Simulation summary

Calculations on Nb_{In} in bixbyite indium oxide (In site with C2 symmetry, charge state +2, free-carrier scattering neglected, defect concentration 1 × 10²⁰ cm⁻³) with HSE06 (partly with r2SCAN force constants) + T-matrix and Boltzmann transport (remark: the same calculation in r2SCAN missed its lab check on dopants that give free carriers; the defect's scattering is probably a little low) yield a phonon thermal conductivity at room temperature with mean free paths limited to 20 nm by boundary scattering of 3.49 W/m·K, a phonon thermal conductivity at room temperature with mean free paths limited to 100 nm by boundary scattering of 5.67 W/m·K and a phonon thermal conductivity at room temperature with mean free paths limited to 1000 nm by boundary scattering of 9.41 W/m·K.

With r2SCAN+rVV10, we obtain for Ca-doped rutile TiO2 with 1 Ca replacing Ti and 2 interstitial H per 16 formula units (lowest-energy config. found, stress = 0, SG P1, ideal rutile axes, a ≤ b) (remark: not checked against measurements; the rutile cell can't hold a distortion that may lower it; undoped rutile TiO2 comes out much too soft; includes local shifts around the defects) an average polar displacement of Ti along a of 0.004 angstrom, a mean polar off-centring of titanium along the b axis of 0.028 angstrom, a mean Ti polar displacement ⟨u_c⟩ of 0.001 angstrom and an ionic polarization calculated from formal charges of 5.4 μC/cm2.

Calculations on a single Cu adatom at an A step (with a square microfacet) of Ru(0001) with transition-state theory on PBEsol (remark: the same calculation in r2SCAN+rVV10 missed its lab check on barriers; only a scale, as the barrier is under 3 kT) yield a terrace hopping rate per path at 250 °C of 1.3e+11 s⁻¹ and a terrace hopping rate per path at 400 °C of 2.4e+11 s⁻¹.

With ωB97M-V/SMD//B3LYP-D4, we obtain for the transition state in the aqueous oxidation of the Si-Si bond of SiH-Si at a corner of a ten-atom cage cut from silicon and capped with H, as on a (111) face (a cluster model of silicon) by peracetic acid (3 further explicit waters, etchant at 1 mol/L, one-step oxidation; at this point: 2 Si-O bonds form, Si-Si breaks, O-O breaks and H transfer) a WBI of the Si–Si bond to the leaving group of 0.73, a net atomic charge of the silicon centre from intrinsic atomic orbitals of 0.01 e, a q_IAO(leaving Si) of 0.57 e and a Wiberg bond order (WBO) of the forming silicon–oxygen bond of 0.15.

With harmonic transition-state theory on r2SCAN+rVV10//rev-vdW-DF2, we obtain for BH(a) → B(a) + H(a) on the Mo(110) surface predosed with fluorine to a coverage of 10.7 atoms/nm² (surface cell area 1.12 nm²) (remark: the same calculation in rev-vdW-DF2 missed its lab check on clean surfaces' barriers; the layer rearranges into a higher form than its reference, and a lower one may exist; the layer has a lower arrangement that the search missed; the barrier may be too high, as the path starts above the reactants' lowest state) a log₁₀ of the forward rate constant k_f (s⁻¹) at 200 °C of 5.2, a log₁₀ of the forward rate constant k_f (s⁻¹) at 300 °C of 6.5 and a log₁₀ of the forward rate constant k_f (s⁻¹) at 400 °C of 7.4.

Calculations on a single Li atom adsorbed on a suspended 2H-WS2 monolayer with HSE yield an equilibrium charge state at midgap of 1 e, a highest stable charge state of 1 e and a q_min (stable charge states) of 0.00 e.

Calculations on benzene adsorbed on bare Ge(100), with buckled dimers (p(2×2)) (molecular adsorption, coverage 0.78 nm⁻²) with r2SCAN+rVV10 yield a deformation energy of the surface of 0.59 eV, a distortion energy of the adsorbate, E_dist,ads of 1.99 eV, an interaction energy of adsorbate and substrate frozen in their adsorbed geometries of -3.31 eV and a non-local van der Waals contribution to the adsorption energy of -0.38 eV.

With rev-vdW-DF2//r2SCAN+rVV10, we obtain for the reaction O-H* + MoCl5 → O-MoCl4* + HCl at a full inhibitor layer of butanethiol (bound by BuSH + OH* → C4H9S* + H2O; 3.0 per nm²), less one molecule per cell, on hydroxylated monoclinic ZrO2(-111), with 4.5 bridging OH per nm² (1.33 nm² cell) (remark: not checked against measurements) a ΔE, separated reactants → separated products of -0.83 eV.

Calculations on the etch step (*Si)(*SiH)2Si(OH) + H2O(g) + H2O(g) → (*SiH)2Si(OH)2 + *SiH + H2O(g) (H2O breaking the Si-Si back bond, with a second H2O as the proton's relay) on Si(110), with one H on each top Si atom (1.25 nm² cell) with HSE06-D3(BJ)//r2SCAN+rVV10 (remark: r2SCAN+rVV10 missed its lab check on barriers; a higher saddle may lie on the way) yield a forward barrier from the adsorbed state of 1.72 eV, an energy of the transition state with respect to the infinitely separated reactants of 0.95 eV and a reverse barrier from the adsorbed products of 1.72 eV.

Calculations on monoclinic (P21/c) HfO2 with Ti on 18.8% of the cation sites (stress-free, one quasi-random Hf26Ti6O64 cell) with r2SCAN+rVV10 yield a β angle of 99.3 degrees and a volume per cation site of 33.38 Å^3.

With r2SCAN-D4//ωB97X-D3(BJ), we obtain for the reaction HfF(NH2)(g) + e⁻ → HfF(g) + NH2⁺(g) + 2e⁻ (remark: not checked against measurements; the spin-orbit correction may lower a closed shell slightly too much) a thermodynamic threshold (T = 0 K) of 15.46 eV.

Calculations on a shorted capacitor of tetragonal (P4mm) KNbO3 (001) between TiN(001) electrodes (17 cation planes thick, ending in NbO2, rock-salt TiN strained to fit the film, abrupt single-domain model, planes counted from the interface that the polarization points away from) with r2SCAN+rVV10 (remark: not checked against measurements; the electrode is strained by up to 6.0%) yield a g(E_F) for cation layer 1 of 0.31 per eV per cation, a g(E_F) for cation layer 2 of 0.0040 per eV per cation, a g(E_F) for cation layer 3 of 0.38 per eV per cation, a g(E_F) for cation layer 4 of 0.0042 per eV per cation, a g(E_F) for cation layer 5 of 0.24 per eV per cation and a g(E_F) for cation layer 6 of 0.0031 per eV per cation.

With transition-state theory on optB88-vdW//r2SCAN+rVV10, we obtain for the reaction O-H* + Ru(tmm)(CO)3 → O-Ru(CO)3(tmm·H)* (Ru(tmm)(CO)3 = tricarbonyl(trimethylenemethane)ruthenium) at a full inhibitor layer of butylphosphonic acid (bound by BuPO3H2 + OH* → PC4H10O3* + H2O; 3.4 per nm²) on a-TiO2 (4.1 OH/nm²) (A = 1.46 nm², P = 10 Pa) (remark: not checked against measurements; from a constrained structure, not a true saddle; one patch of a glass that a learned potential made; the final products' energy is unknown; with estimated vibrations) a log10 of the site-normalised net rate (s⁻¹) at 150 °C, parallel reactions not considered of -62.9, a log10 of the site-normalised net rate (s⁻¹) at 250 °C, parallel reactions not considered of -51.1 and a log10 of the site-normalised net rate (s⁻¹) at 350 °C, parallel reactions not considered of -43.0.

Calculations on a Ga atom (bonded to 5 O at 1.87 to 2.12 Å) in amorphous 3:2:1 indium-gallium-zinc oxide (no defects, quench #1) with HSE06 on r2SCAN geometries (remark: such values missed their lab check; a learned potential made the glass) yield a ⁷¹Ga quadrupolar coupling constant C_Q of -15.1 MHz.

With B3LYP-D4/C-PCM with no outer waters, we obtain for [In(HCO3)(OH)(H2O)4]⁺ dissolved in water (octahedral, singlet, ligand bound by 1 O, protonated at O; ligand, in any protonation state: carbonate) a harmonic frequency of the highest-energy normal mode of 3808 cm-1.

With ωB97M-V//ωB97X-D3(BJ), we obtain for the gas-phase dissociation CrS3⁺ (rearranged) → CrS2⁺ (rearranged) + S (remark: not checked against measurements; unsure, as CCSD(T) disagrees; spin-contaminated) a fragmentation energy at 0 K of 2.12 eV.